GGA-PBEsol predicts that Sn<sub>3</sub>BiSbSe<sub>6</sub> in P312 (remark: doubtful: the cell and its end members may not have kept one structure) has an enthalpy of mixing ΔH<sub>mix</sub> from the P-31m end members Sn<sub>3</sub>Sb<sub>2</sub>Se<sub>6</sub> and Sn<sub>3</sub>Bi<sub>2</sub>Se<sub>6</sub> of 1.015 meV per atom.